Relaxed structures from a DFT study of Li on Ga's site next to P on N's site in GaN (P63mc)

They can include metastable forms, forms that only their symmetry keeps from distorting, and reference structures, such as a clean host or a free molecule. Many lattices were held, and may come from another functional. Learned potentials proposed many of the starting structures, and made any amorphous part.

A supercell with the defect (77 Ga, 1 Li, 77 N and 1 P atoms, charge +1, net moment 1 μB), relaxed in HSE06:
156
Lattice="11.1438 -2.7574 5.1846 -1.592 -8.2721 10.3692 6.3679 -5.5148 -10.3692" pbc="T T T"
N 7.972 -6.445 -8.421
Ga 6.371 -7.356 -7.784
N 4.759 -4.601 -5.85
N 6.37 -7.356 -5.836
N 9.559 -7.355 -5.826
N 12.736 -7.334 -5.785
Ga 6.374 -9.188 -5.19
Ga 9.555 -9.19 -5.17
Ga 4.782 -6.434 -5.202
Ga 7.959 -6.441 -5.217
Ga 11.143 -6.429 -5.17
N 6.331 -3.594 -3.382
N 7.948 -6.429 -3.257
N 6.368 -9.203 -3.242
N 9.545 -9.177 -3.218
N 12.737 -9.184 -3.229
N 15.925 -9.201 -3.233
N 4.794 -6.434 -3.245
N 11.129 -6.428 -3.212
N 3.211 -3.687 -3.205
Ga 7.897 -4.538 -2.805
Ga 4.851 -4.584 -2.669
Ga 4.775 -10.115 -2.597
Ga 7.959 -10.112 -2.593
Ga 11.146 -10.1 -2.595
Ga 14.325 -10.111 -2.595
Ga 6.372 -7.374 -2.598
Ga 15.908 -7.363 -2.612
Ga 9.532 -7.338 -2.585
Ga 12.73 -7.35 -2.591
N 5.336 -4.713 -0.733
N 6.367 -12.869 -0.645
N 4.755 -10.147 -0.645
N 7.968 -10.124 -0.641
N 11.15 -10.093 -0.639
N 14.33 -10.099 -0.64
N 6.357 -7.494 -0.645
N 3.219 -7.32 -0.641
N 9.527 -7.342 -0.621
N 12.722 -7.336 -0.627
P 7.076 -4.579 -0.62
N 11.096 -4.592 -0.635
N 3.205 -1.826 -0.647
Ga 4.761 -11.971 -0.002
Ga 7.957 -11.943 0.002
Ga 11.157 -11.933 -0.008
Ga 14.329 -11.935 0.001
Ga 6.356 -9.282 0.005
Ga 3.189 -9.185 -0.011
Ga 9.556 -9.208 0.003
Ga 12.741 -9.184 -0.003
Ga 4.848 -6.493 0.016
Ga 11.125 -6.441 0.017
Ga 14.33 -6.438 -0.003
Ga 1.583 -0.899 0.002
Ga 7.903 -6.617 0.121
Ga 3.025 -3.567 0.062
Li 5.677 -3.118 0.429
N 9.569 -14.711 1.941
N 4.772 -11.959 1.949
N 11.15 -11.948 1.95
N 3.176 -9.186 1.94
N 3.213 -3.683 1.944
N 7.966 -11.956 1.953
N 14.337 -11.939 1.958
N 6.371 -9.213 1.953
N 9.561 -9.203 1.957
N 12.745 -9.192 1.956
N 7.97 -6.489 2.035
N 1.597 -6.436 1.956
N 4.79 -6.445 1.956
N 11.15 -6.444 1.969
N 9.548 -3.687 1.974
N 6.372 -3.67 2.089
Ga 6.373 -12.871 2.576
Ga 9.564 -12.871 2.587
Ga 12.742 -12.86 2.588
Ga 4.767 -10.11 2.566
Ga 7.966 -10.119 2.593
Ga 11.154 -10.118 2.593
Ga 14.346 -10.1 2.583
Ga 3.19 -7.355 2.592
Ga 6.359 -7.388 2.632
Ga 9.571 -7.382 2.628
Ga 12.754 -7.361 2.575
Ga 1.597 -4.609 2.605
Ga 4.817 -4.615 2.625
Ga 7.924 -4.612 2.597
Ga 11.154 -4.615 2.612
Ga 3.209 -1.822 2.6
Ga 6.392 -1.839 2.635
N 6.368 -12.867 4.528
N 9.557 -12.867 4.544
N 12.741 -12.856 4.545
N 1.583 -10.114 4.546
N 4.769 -10.079 4.503
N 7.965 -10.105 4.544
N 12.765 -7.362 4.539
N 3.181 -7.347 4.54
N 1.598 -4.592 4.545
N 14.316 -15.641 4.553
N 11.16 -10.108 4.55
N 6.363 -7.357 4.568
N 9.567 -7.367 4.571
N 4.765 -4.604 4.575
N 7.97 -4.613 4.561
N 11.154 -4.605 4.554
Ga 4.754 -11.916 5.08
Ga 12.735 -14.695 5.195
Ga 7.966 -11.943 5.15
Ga 11.148 -11.95 5.185
Ga 3.183 -9.182 5.174
Ga 6.364 -9.195 5.185
Ga 9.56 -9.204 5.196
Ga 12.754 -9.207 5.193
Ga 1.595 -6.431 5.182
Ga 4.772 -6.437 5.203
Ga 7.96 -6.441 5.195
Ga 11.131 -6.438 5.197
Ga 6.373 -3.677 5.176
Ga 9.543 -3.691 5.189
N 12.73 -14.701 7.143
N 11.133 -11.951 7.145
N 7.953 -11.937 7.121
N 3.169 -9.168 7.119
N 6.37 -9.181 7.129
N 9.553 -9.195 7.147
N 1.584 -6.43 7.131
N 4.777 -6.427 7.149
N 7.964 -6.435 7.145
N 11.16 -6.441 7.14
Ga 9.533 -12.864 7.765
Ga 12.733 -12.867 7.771
Ga 1.607 -10.105 7.755
Ga 4.766 -10.08 7.786
Ga 7.947 -10.098 7.76
Ga 11.143 -10.112 7.777
Ga 0 -7.353 7.77
Ga 6.369 -7.35 7.786
Ga 9.552 -7.352 7.774
Ga 3.181 -7.338 7.768
N 7.947 -10.084 9.723
N 11.137 -10.111 9.733
N 4.753 -9.992 9.687
N 3.174 -7.296 9.718
N 6.382 -7.332 9.737
N 9.555 -7.341 9.727
Ga 3.204 -9.103 10.343
Ga 11.159 -11.944 10.369
Ga 6.318 -9.185 10.369
Ga 9.564 -9.156 10.369
Ga 8.126 -11.794 10.474
N 11.138 -11.959 12.322
N 6.372 -9.182 12.33
N 9.545 -9.202 12.319
Ga 7.945 -10.092 12.983
